compound & system & method & net atomic charge from Bader analysis for one O atom 1.2 Å from the center of the defect [e] & net atomic charge from Bader analysis for one O atom 1.4 Å from the center of the defect [e] & net atomic charge from Bader analysis for one O atom 2.4 Å from the center of the defect [e] & net atomic charge from Bader analysis for one O atom 2.5 Å from the center of the defect [e] & O Bader charge (mean of 2 atoms, 2.7 Å from defect centre) [e] & net atomic charge from Bader analysis for one O atom 3.0 Å from the center of the defect [e] \\
\hline
m-HfO2 & Mg-W pair (MgHf–WHf), charge state 0 & r2SCAN & -1.20 & -1.11 & -1.17 & -1.32 & -1.33 & -1.38 \\